[Ti(C$_6$H$_6$O$_7$)(OH)(H$_2$O)$_2$]⁺ in aqueous solution, distorted octahedral, singlet, ligand bound by 1 alcohol O and 2 carboxyl O, protonated at carboxyl O ×2; ligand, in any protonation state: citrate | B3LYP-D4/C-PCM with no outer waters | bond length from Ti to the ligand's alcohol O 1.813 Å | shortest bond length from Ti to the ligand's carboxyl O 1.963 Å | longest bond length from Ti to the ligand's carboxyl O 2.186 Å | bond length from Ti to hydroxide 1.785 Å | shortest bond length from Ti to water 2.078 Å | longest bond length from Ti to water 2.113 Å